amorphous HfO2 with 6.7 OH per nm², reaction C4H11O3Si* + H2O → Si(nBu)(OH)3 + OH* at a full inhibitor layer of butyltrihydroxysilane (bound by Si(nBu)(OH)3 + OH* → SiC4H11O3* + H2O; 4.2 per nm²), 1.19 nm² cell, gas at 10 Pa by transition-state theory on r²SCAN+rVV10 (remark: this method missed its lab check on layers' densities and losses; one patch of a glass that a learned potential made; the reference surface relaxed to a lower form) → kB T² d ln k_des/dT for the gaseous product at 250 °C 1.33 eV, log₁₀ of the Arrhenius prefactor for desorption of the gaseous reaction product, in s⁻¹, at 250 °C 21.1, lg(k_des/s⁻¹) for gaseous product desorption, T = 250 °C 8.4